First-principles data

Formula & Space group & Case & Functional & Remark & Result \\
\hline
Sn8Pb2Se5Te5 & P1, no. 1 & point defect v_Te[0] (site 3 of 5), 40-atom cell, chemical potentials of the pure elements & r2SCAN+rVV10 & doubtful: it includes the strain energy of another functional's geometry & defect formation energy 2.1 eV \\
Ag5Pt4 & I4/mmm, no. 139 & - & r2SCAN+SOC & - & N(E) within ~0.2 eV of EF 0.562 states/eV per atom \\